- CuGaSeS in I212121, S vacancy, in the growth that favours it most: r2SCAN with HSE06 band edges formation energy with Fermi level at valence band top (charge +2) 1.40 eV, formation energy with Fermi level at valence band top (charge 0) 1.77 eV, formation energy with Fermi level at valence band top (charge -2) 4.62 eV
- SnB2O3F2 in P31m, F-site S, in the growth regime where the defect forms most readily: r2SCAN+rVV10 with HSE06 band edges (remark: further charges may be stable) formation energy with Fermi level at valence band top (charge 0) 2.36 eV, formation energy with Fermi level at valence band top (charge -1) 4.54 eV
- Tl2GeSe3 in P-1, Se-on-Ge antisite, in the growth regime where the defect forms most readily: r2SCAN+rVV10 with HSE06 band edges formation energy with Fermi level at valence band top (charge +2) 0.53 eV, formation energy with Fermi level at valence band top (charge +1) 1.15 eV, formation energy with Fermi level at valence band top (charge 0) 1.18 eV, formation energy with Fermi level at valence band top (charge -1) 1.77 eV, formation energy with Fermi level at valence band top (charge -2) 2.64 eV
- MgAl2O4 spinel in Fd-3m, Al vacancy, in the growth that favours it most: r2SCAN with HSE06 band edges formation energy with Fermi level at valence band top (charge +3) 5.23 eV, formation energy with Fermi level at valence band top (charge -2) 10.25 eV, formation energy with Fermi level at valence band top (charge -3) 13.92 eV
- C20H10BF2N3S4 in P-1, missing S atom, 2i site, fractional coordinates 0.32, 0.04, 0.89, in equilibrium with the competing phases the host would decompose into: r2SCAN+rVV10 with HSE06 band edges (remark: further charges may be stable) formation energy with Fermi level at valence band top (charge +2) 4.36 eV, formation energy with Fermi level at valence band top (charge 0) 3.50 eV
- indium aluminum antimonide (In2AlSb3) in I-4m2, In-on-Al antisite, in the growth regime where the defect forms most readily: r2SCAN+rVV10 with HSE06 band edges formation energy with Fermi level at valence band top (charge 0) -0.04 eV
- SrLa2S2F4 in I4/mmm, F-on-S antisite, in the growth regime where the defect forms most readily: r2SCAN with HSE06 band edges (remark: further charges may be stable) formation energy with Fermi level at valence band top (charge +1) -2.00 eV, formation energy with Fermi level at valence band top (charge 0) 0.70 eV
- molybdenite (molybdenum disulfide) in P63/mmc, Mo-site Ta, in the growth regime where the defect forms most readily: r2SCAN+rVV10 with HSE06 band edges formation energy with Fermi level at valence band top (charge 0) 0.20 eV, formation energy with Fermi level at valence band top (charge -1) 0.29 eV
- AgInSeS in Cc, Se on S's site, in the growth that favours it most: r2SCAN+rVV10 with HSE06 band edges formation energy with Fermi level at valence band top (charge 0) 0.00 eV
- C7H14ClN10NdO6 in P-1, H vacancy, site 2i at 0.48 0.34 0.74, in equilibrium with the phases into which the crystal would decompose: r2SCAN+rVV10 with HSE06 band edges (remark: further charges may be stable) formation energy with Fermi level at valence band top (charge 0) 1.73 eV, formation energy with Fermi level at valence band top (charge -1) 3.78 eV
- tetragonal Sr2ZnMoO6, missing Mo atom, in the growth regime where the defect forms most readily: r2SCAN with HSE06 band edges formation energy with Fermi level at valence band top (charge -4) 15.46 eV, formation energy with Fermi level at valence band top (charge -5) 17.58 eV, formation energy with Fermi level at valence band top (charge -6) 19.80 eV
- rubidium triiodide in Pnma, I-site Se, equilibrated with the material's decomposition phases, lattice site 4c (0.13, 0.25, 0.54): r2SCAN+rVV10 with HSE06 band edges formation energy with Fermi level at valence band top (charge +1) -0.04 eV, formation energy with Fermi level at valence band top (charge 0) 0.99 eV, formation energy with Fermi level at valence band top (charge -1) 2.04 eV